Computed values

Calculations on orthorhombic nickel(II) bis(hydrogencyanamide) [Pnnm] with r2SCAN+rVV10 yield a formation energy of 0.01 eV/atom.